Simulation summary

| formula | case | functional | remark | Co 4s AO contribution to the excess-electron MO (optimized anion) [%] | Si 3p AO contribution to the excess-electron MO (optimized anion) [%] | Si 3s AO contribution to the excess-electron MO (optimized anion) [%] | residual weight of the relaxed anion's extra-electron orbital after projecting out the occupied free-atom shells [%] | excess-electron orbital RMS radius (optimised anion) [Å] |
|---|---|---|---|---|---|---|---|---|
| gaseous Co(SiH3) | name: (silyl)cobalt | ωB97M-V//ωB97X-D3(BJ) | a ground state's spin is unsure | 51 | 13 | 9 | 24 | 2.6 |